Calculated properties

Compound & Symmetry & Theory & Result \\
\hline
Mn$_{4}$Ir$_{3}$Al(001) surface & #119 & r2SCAN & surface energy 2.22 J/m2 \\
BaP$_{2}$ & #11 & r2SCAN & calculated band gap 0.30 eV \\
AlTi$_{3}$O$_{6}$ & #14 & r2SCAN & net moment 0.00 μB/atom \\
Co2Sn2Ge & P-3m1 & r2SCAN & volume 19.6 Å³/atom \\
La$_{4}$AsO$_{2}$ & #12 & r2SCAN+rVV10 & energy of formation -2.26 eV/atom \\
AlPO$_{4}$ & #145 & DD-RSH-CAM & calculated excess of the least direct gap over the band gap by DD-RSH-CAM 0.00 eV \\
CaSn$_{2}$Se$_{4}$F$_{2}$ & #166 & r2SCAN & volume 23.2 Å³/atom \\
NaAg$_{3}$RuO$_{5}$ & #12 & r2SCAN & density 6.27 g/cm³; cohesive energy 3.79 eV/atom \\